Calculated properties

Sc4GaAlN2 (P-6m2), (11-20) surface, 4.8 Å film by GGA-PBEsol → work function 3.22 eV
AlCo2Ta (Fm-3m), chromium at the aluminum position, site fraction 1/8 by r²SCAN → cell length a 5.923 angstrom, mean dopant-site bond length (CN = 8) 2.570 angstrom, change in cell volume per atom 0.123 %
BiCu3Se4 (I-42m), zirconium at the bismuth position, site fraction 1/4 by HSE06 → ΔE_sub -3.13 eV
Zn2SnCdTe4 (I-4), (100)-oriented surface, slab thickness = 16.3 Å by r²SCAN → electron affinity (EA) 4.21 eV
ordered AlTe0.75S0.25 (Pm-3m) by r2SCAN-L → near-Fermi-level density of states (DOS, window half-width ≈ 0.4 eV) 0.366 states/eV per atom
HgK2GeSe4 (I-42m), (100)-oriented surface, slab thickness = 15.9 Å by r2SCAN+SOC → ionization potential (IP) 5.68 eV
chalcopyrite copper gallium telluride, germanium at the gallium position, 12.5% Ge-doped by r²SCAN → cell length a 6.051 angstrom, c-axis length 12.05 angstrom, mean dopant-site bond length (CN = 4) 2.756 angstrom, change in cell volume per atom 0.889 %
D88 Zr5Si3, zinc at the silicon position, site fraction 1/12 by LDA → near-Fermi-level density of states (DOS, window half-width ≈ 0.4 eV) 0.571 states/eV per atom
BiCa2Sb (R3m), (11-20)-oriented surface, slab thickness = 9.8 Å by MS-B86bl → ionization potential (IP) 3.68 eV
Au3Pt (I4/mmm) by PET-OMAD-S (machine-learned potential) → mean atomic volume 16.4 Å^3/atom
Be2MgTe3 (Cc), (010)-oriented surface, slab thickness = 6.3 Å by GGA-PBEsol → electron affinity (EA) 3.72 eV
TaZr5N6 (Pm), sulfur at the nitrogen position (next to 1 Ta and 5 Zr), site fraction 1/12 by OFR2 (remark: doubtful: it includes the strain energy of another functional's geometry) → ΔE_sub 2.61 eV
ordered In0.5Ga1.5NAs (Cm) by HSE06 (remark: doubtful: it includes the strain energy of another functional's geometry) → heat of formation 0.07 eV/atom
Ga7Te10 (R32) by HSE06 → calculated largest eigenvalue gap in the neighborhood of the Fermi level 1.615 eV, calculated gap between the highest occupied and lowest unoccupied levels 1.615 eV
VCo2Si3 (R3m), (11-20) surface, 3.7 Å film by HSE06 (remark: doubtful: it includes the strain energy of another functional's geometry) → surface energy γ 2.24 J m-2
GaIn3Sc2N6 (Cm), arsenic at the nitrogen position (site 6 of 6), site fraction 1/24 by r²SCAN → ΔE_sub 3.93 eV
corundum-type vanadium sesquioxide, (10-11)-oriented surface, slab thickness = 7.9 Å by HSE06 (remark: doubtful) → ionization potential (IP) 4.19 eV
PdNi4CoFe4Mn2 (Pmm2) by HSE03 → net magnetic moment μ 2.02 μB per atom
Zn3Au3Ca, (0001)-oriented slab, ~10 Å thick, indexed on the ordered crystal's axes by LDA → near-Fermi-level density of states (DOS, window half-width ≈ 0.2 eV) 0.341 states/eV per atom
GaNi7As2 (I4/mmm) by r²SCAN → heat of formation -0.25 eV/atom
U2O2Cl5 (Cmmm) by PBEsol+U (remark: doubtful) → near-Fermi-level density of states (DOS, window half-width ≈ 0.4 eV) 0.295 states/eV per atom, spin polarization near the Fermi level 100 %
Fe3O4 (iron(II,III) oxide) (Amm2), zirconium at the iron position (site 1 of 2), site fraction 1/18 by r2SCAN+rVV10 → ΔE_sub -5.98 eV
Co4MoTa5 (P4/mmm) by r²SCAN → near-Fermi-level density of states (DOS, window half-width ≈ 0.4 eV) 1.079 states/eV per atom
CoNbHfSi2 (C2/m), zinc at the silicon position (next to 3 Co, 4 Hf, 1 Nb and 1 Si), site fraction 1/12 by r2SCAN+SOC → near-Fermi-level density of states (DOS, window half-width ≈ 0.4 eV) 0.567 states/eV per atom
In2Au (I4/mcm) by PET-MAD-S 1.6 (machine-learned potential) → Hill shear modulus 9.81 GPa, Young's modulus E in the Hill approximation 27.79 GPa, elastic constant C11 95.39 GPa, elastic constant C12 43.00 GPa, elastic constant C13 49.45 GPa, elastic constant C33 53.04 GPa
Mg3Ir2RhSn3 (P-62m), neutral Ir vacancy, 27-atom cell by r2SCAN+SOC → near-Fermi-level density of states (DOS, window half-width ≈ 0.4 eV) 0.419 states/eV per atom
CuPdCa2P2 (P-6m2), neutral calcium vacancy, 24-atom cell, μ_i = μ_i(pure element) by r2SCAN+D3(BJ) (remark: doubtful) → ΔE_f 4.56 eV
C40 chromium disilicide (P6_222), calcium at the chromium position, site fraction 1/9 by MACE-MPA-0 (machine-learned potential) → ΔE_sub 3.77 eV
MnNi5Sb (P4/mmm), neutral Sb-on-Ni antisite (12-fold site), 28-atom cell by BEEF-vdW → near-Fermi-level density of states (DOS, window half-width ≈ 0.4 eV) 0.710 states/eV per atom, spin polarization near the Fermi level 1.46 %, net spin magnetization integrated over the cell 18.34 μ_B, largest local magnetic moment (spin contribution) 3.309 μ_B
1T-tin disulfide, neutral tin vacancy, supercell size: 27 atoms by SCAN → net spin magnetization integrated over the cell 4 μ_B, largest local magnetic moment (spin contribution) 0.405 μ_B
Ge5Si (P-62m), (10-11) surface, 8.8 Å film, hydrogen-capped by TM (remark: doubtful: the run may have ended in a false, metastable or unconverged electronic or spin state) → electron affinity (EA) 4.26 eV
Ga6InP3As4 (P1), neutral arsenic vacancy (site 1 of 4), supercell size: 28 atoms by LDA → calculated gap between the highest occupied and lowest unoccupied levels 0.000 eV